Formula & Space group & Case & Functional & Remark & Result \\
\hline
TaNbC2 & P-3m1 & (10-10) surface, 16.2 Å film & PBE & doubtful & density of states within about 0.2 eV of the Fermi level 0.434 states/eV per atom \\
trigonal TiPbS$_2$Se$_2$ & P3m1, No. 156 & Sb-on-Pb substitution (Sb$_\text{Pb}$), 1 in 4 & LDA & doubtful: it includes the strain energy of another functional's geometry & substitution energy -0.61 eV \\